HfZrO4 [Pc], Y on Zr's site next to a vacancy of O, polar orthorhombic phase, Hf and Zr in alternate (001) planes, charge 0, spin 1/2, on the O site with 1 Hf and 2 Zr at a mean 2.11 Å, about C1 symmetry by PBEsol on HSE06 geometries → combined contribution of all hafnium atoms to the net spin magnetisation 0.26 electrons, combined contribution of all oxygen atoms to the net spin magnetisation 0.35 electrons, combined contribution of all yttrium atoms to the net spin magnetisation 0.19 electrons, combined contribution of all zirconium atoms to the net spin magnetisation 0.20 electrons
monoclinic HfO2 [P21/c], Ti on Hf's site next to interstitial Li, charge -1, spin 1, about C1 symmetry by DD-PBE0 on HSE06 geometries → combined contribution of all hafnium atoms to the net spin magnetisation 0.11 electrons, combined contribution of all lithium atoms to the net spin magnetisation 0.05 electrons, combined contribution of all oxygen atoms to the net spin magnetisation 0.27 electrons, combined contribution of all titanium atoms to the net spin magnetisation 1.57 electrons